compound	symmetry	system	theory	remark	result
RbSc₅Te₈	No. 12	neutral Te vacancy defect (site 2 of 4), 28-atom cell	SCAN+rVV10	doubtful: the moment doesn't fit the electron count, so bands are partly filled on this k-mesh	net spin moment of the cell 1.558 μB; largest spin moment on one atom 0.188 μB
MnNiSn₄	No. 97	-	revTPSS	-	net magnetic moment 0.45 μB/atom
CaMg₆La	No. 187	Ag incorporated on the Mg sublattice (site 1 of 2), 1 in 36	PBEsol	-	density of states within about 0.4 eV of the Fermi level 0.739 states/eV per atom
ZrGaSe	No. 129	(1 0 0) facet, 7.3 Å film	PBEsol	doubtful	density of states within about 0.2 eV of the Fermi level 0.509 states/eV per atom
Mg₄CdZn₃O₈	No. 6	neutral Zn vacancy defect (site 3 of 3), 32-atom cell	PBEsol	-	calculated widest gap near the Fermi level 1.406 eV; calculated gap between filled and empty levels 0.000 eV
La3PdGe3	Imm2	neutral La vacancy (next to 5 Ge and 2 Pd), 35-atom cell, from the pure elements	HSE06	doubtful: it includes the strain energy of another functional's geometry	formation energy 3.40 eV
Ga₂V₂O₇	No. 12	(1 1 0) facet, 14.6 Å film	r2SCAN	-	mean distance to the nearest neighbour 1.810 Å; distance between the film's outermost nuclei 13.88 Å; shortest distance between two atoms 1.659 Å
TiIr₂	No. 62	-	HSE06	-	formation energy -0.88 eV/atom
LiNi₂IO₆	No. 146	neutral I vacancy defect, 40-atom cell	r2SCAN	doubtful: the run may have ended in a false, metastable or unconverged electronic or spin state	net spin moment of the cell 3 μB
GaSF	No. 160	two-dimensional structure, 2 layers	rVV10	doubtful: the gap is so narrow that the bands may be crossed or inverted	calculated band gap 0.08 eV
PtPdCu2	-	(110) film, about 8 Å thick, with Mg for the outermost Cu	r2SCAN	-	density of states within about 0.2 eV of the Fermi level 0.340 states/eV per atom
In₃PAsSb	No. 115	neutral antisite In on the As sublattice, 24-atom cell, from the pure elements	PBEsol	doubtful	formation energy 1.73 eV
IrRh₂In₃	-	slab model of the (010) surface, about 13 Å thick ({110} on the underlying cubic axes), with Zn for the outermost In	HSE06	-	density of states within about 0.2 eV of the Fermi level 0.324 states/eV per atom
MgSn5Te6	C2/m	(010) surface, 13.2 Å film	HSE06	-	electron affinity 3.87 eV
Ti5Sb3	I4/mcm	(101) surface, 12.0 Å film	r2SCAN+rVV10	-	density of states within about 0.2 eV of the Fermi level 0.896 states/eV per atom
Sr₂PtZn₇	No. 21	-	PBEsol	doubtful	density of states within about 0.4 eV of the Fermi level 0.443 states/eV per atom
CdHg₂Zn₂Se₅	No. 44	-	PBEsol	-	formation energy -0.45 eV/atom
V₅PtC₂	No. 71	-	PBEsol	-	elastic Debye temperature 479.8 K
Ni₂AgTe₃	No. 164	S incorporated on the Te sublattice, 1 in 18	vdW-DF2	doubtful: it includes the strain energy of another functional's geometry	substitution energy -0.53 eV
VPt2SSe5	-	neutral Pt vacancy (next to 6 Se) in a sheet, 27-atom cell	PBEsol	doubtful	work function 4.87 eV
CsRbBi2O5	P1	-	PBEsol	-	formation energy -1.29 eV/atom
Cd4Te3Se	Cm	-	HSE06	-	calculated band gap 1.30 eV
ZrNb₃CN₃	No. 156	neutral C vacancy defect, 32-atom cell	HSE06	-	density of states within about 0.4 eV of the Fermi level 0.284 states/eV per atom
BaMgCu	No. 189	-	r2SCAN	-	density of states within about 0.4 eV of the Fermi level 0.674 states/eV per atom
Sr₂Ag₃In₄Sn	No. 115	-	r2SCAN	-	lattice constant a 4.581 Å; lattice constant c 12.40 Å
Cd₆STe₅	No. 156	Ag incorporated on the Cd sublattice (site 4 of 6), 1 in 18	PBEsol+D3(BJ)	doubtful: the moment doesn't fit the electron count, so bands are partly filled on this k-mesh	calculated gap between filled and empty levels 0.000 eV
InTiO2	C2/m	-	r2SCAN	-	calculated band gap 0.00 eV
Li₂SrCaMg₂Si₂N₆	No. 5	-	HSE06	-	hole mass (harmonic mean over directions) 1.287 m_e; energy of mixing from LiCaMgSiN3 and LiSrMgSiN3 in the C2/m structure 2.490 meV/atom
Ba2CaAu	R3m	-	r2SCAN	-	formation energy -0.37 eV/atom
K₂RuO₂F₄	No. 12	N incorporated on the O sublattice, 1 in 8	r2SCAN	-	net spin moment of the cell 1 μB
Ti₄AlC₃	No. 194	Hf incorporated on the Ti sublattice (3-fold site), 12.5% Hf	r2SCAN	-	lattice constant a 3.103 Å; lattice constant c 23.73 Å; mean distance from the doped site to its 3 nearest neighbours 2.171 Å; change in volume per atom 2.618 %
Au3AgIn5	I-4m2	-	r2SCAN	-	calculated band gap 0.00 eV